DFT results

With optB88-vdW//rev-vdW-DF2, we obtain for the surface step MoO₂I₂* + Al* → MoO₂I* + AlI* on an Mo(110) slab carrying 14.3 preadsorbed Al atoms per nm² (in-plane cell area 1.12 nm²) (remark: the same calculation in rev-vdW-DF2 missed its lab check on clean surfaces' barriers; only an estimate, as no saddle converged) an energy of the transition state less that on the clean surface, both relative to the gas of 2.20 eV.
Calculations on the loss of one H atom from adsorbed CH₃CH₂I to the Ru(0001) surface, leaving CH₃CHI* and H*, at a CH₃ precoverage of 5.9 per nm² (in-plane cell area 1.02 nm²) with optB88-vdW//rev-vdW-DF2 (remark: the same calculation in rev-vdW-DF2 missed its lab check on clean surfaces' barriers; the barrier may be too high, as the path starts above the reactants' lowest state; the clean surface's value is doubtful) yield an energy of the transition state less that on the clean surface, both relative to the gas of 1.17 eV.
With r²SCAN+rVV10//rev-vdW-DF2, we obtain for the reaction AlH3(N(CH3)3)* → AlH2(N(CH3)3)* + H* on Ir(111) precovered with 2.5 Me-amd per nm² (1.61 nm² cell, Me-amd: N,N'-dimethylacetamidinate) (remark: the same calculation in rev-vdW-DF2 missed its lab check on clean surfaces' barriers; the clean surface's cell may differ in width) an energy of the transition state less that on the clean surface, both relative to the gas of 1.23 eV.
With optB88-vdW//rev-vdW-DF2, we obtain for the loss of one H atom from adsorbed RhH(CO)₄ to the Rh(111) surface, leaving Rh(CO)₄* and H*, at a NH precoverage of 6.0 per nm² (in-plane cell area 1.01 nm²) (remark: the same calculation in rev-vdW-DF2 missed its lab check on clean surfaces' barriers; the layer rearranges into a higher form than its reference, and a lower one may exist; the clean surface's value is doubtful; the top lies below the separated reactants or products) an energy of the transition state less that on the clean surface, both relative to the gas of 0.70 eV.